Compound; Symmetry; Case; observed; Method; Remark; Result
NaCaCrF6; P-31c; -; -; r2SCAN+U; the magnetic order is undecided; net magnetization 0.33 μB/atom
CuB2PS2; I-4m2; -; -; PBE; -; net magnetization 0.00 μB/atom
beta-BaCu2S2; -; -; -; r²SCAN; -; energy relative to competing phases 12 meV per atom
CaCu3Ni4O12; Im-3; -; -; r²SCAN; -; "D_calc 6.04 g/cm^3; cohesive energy of the solid 4.47 eV atom⁻¹; total density of states (TDOS) at E_F 0.144 per eV per atom"
Sm3Lu3MoTe2; P-62m; -; -; PBEsol; -; E_form -0.63 eV atom⁻¹
RbAu4Sn2; I422; -; -; r²SCAN; -; cell volume per atom 28.4 A^3/atom
ScAlO; P4/nmm; -; -; PBE; -; E_form -1.94 eV atom⁻¹
FeOCl; Pca21; -; FeOCl (rhombic, Pmmn): formation enthalpy = -408.4 kJ/mol, or -1.411 eV/atom (298 K); r2SCAN+U; -; E_form -1.33 eV atom⁻¹
RbFeIO6; C2; -; -; r2SCAN+U; -; E_form -1.03 eV atom⁻¹
BaCa2Sb2; P-3m1; -; -; diffusion Monte Carlo on cohesion (with LDA's fixed nodes); -; E_coh (DMC) 3.40 eV atom⁻¹
rhombohedral Sb2Te3; R-3m; -; band gap = 0.3 eV (rhombohedral); HSE06; -; theoretical band gap E_g 0.43 eV
Y3Rh8B6; Fmmm; -; -; r²SCAN; -; E_form -0.79 eV atom⁻¹
Ca2SiO4; Fd-3m; -; Ca2SiO4 (α'): density = 3.31 g/cm³; r²SCAN; -; "D_calc 3.38 g/cm^3; energy relative to competing phases 231 meV per atom; cohesive energy of the solid 5.98 eV atom⁻¹"
LaAcNiO4; I4mm; -; -; r2SCAN+U+rVV10; -; net magnetization 0.00 μB/atom
NaMn2CrO6; P63/mcm; -; -; r2SCAN+rVV10; -; "G-modulus 32 GPa; elastic modulus (E) 83 GPa"
NiHfS2; P3m1; no spin; -; r²SCAN; -; "G-modulus 59 GPa; elastic modulus (E) 153 GPa"